NiAs-type AlP (P63/mmc) (at 8 GPa) was studied in r2SCAN (remark: without LO-TO splitting), where its highest phonon wavenumber at q = 0 (without LO–TO splitting) equals 489 cm^-1.
Within r2SCAN, Ba1 Cd1 H6 Ru1 (Cm, No. 8) is found to have an a of 8.355 Å, a cell length b of 5.063 Å, a unit-cell edge length c of 5.177 Å, a calculated density of 5.426 g/cm^3, an average nearest-neighbor distance of 1.818 Å and an angle between the a and c axes of the conventional cell of 94.20 deg.
As3 Be4 Na4 P1 (I4mm, No. 107) was studied in PBEsol, where its ΔEf equals -0.4 eV/atom.
Within PET-OMAD-S (machine-learned potential), Au1 Pd1 (Pmma, No. 51) is found to have a cell volume per atom of 16 Å3/atom.
Ca1 Cu3 Si1 (I4mm, No. 107) was studied in LDA, where its ΔEf equals -0.2 eV/atom.
Within r2SCAN, Cs2HfCl6 (Fm-3m) is found to have a frequency of the lowest Γ-point optical mode (negative values denote imaginary frequencies) of 48.76 cm^-1.
Within LDA, monocalcium aluminate (CaAl2O4) (Fd-3m, No. 227) (remark: doubtful: it includes the strain energy of another functional's geometry) is found to have a ΔEf of -3.3 eV/atom. In experiments on CaAl2O4 (amorphous), the formation enthalpy is -550 kcal/mol.
Cd2Fe3Si (R-3m) (+2.4% biaxial strain in the (0001) plane) was studied in PBEsol, where its net spin moment equals 1.0 μB/atom.
Within LDA, Al4GeAs2Se (I-42m) (remark: doubtful: it includes the strain energy of another functional's geometry) is found to have a ΔEf of -0.4 eV/atom.
Within PBEsol, Al2 N1 P1 (Pmn2_1, No. 31) (+2% biaxial strain parallel to (001)) (remark: without LO-TO splitting) is found to have a highest phonon wavenumber at q = 0 (without LO–TO splitting) of 596 cm^-1.
Within PBEsol, B2 Co3 Fe1 (Fmm2, No. 42) is found to have a cell volume per atom of 8 Å3/atom.
Ni1 Rh1 Y1 (Imma, No. 74) was studied in vdW-DF-cx, where its ΔEf equals -0.6 eV/atom.